Simulation summary

gas-phase formation of SiH₂ClOC(CH₃)(O) and HCl from SiH₂Cl₂ and CH₃C(O)OH by protonolysis by CCSD(T)//ωB97X-D3(BJ) => Δ_rH(298 K) -2.4 kJ/mol
gas-phase silylation reaction RuOF₄ + SiH₂Cl₂ → RuO(SiHCl₂)F₃ + HF by CCSD(T)//ωB97X-D3(BJ) (remark: not checked against measurements; a species has a lower, rearranged form) => Δ_rH(298 K) -109.0 kJ/mol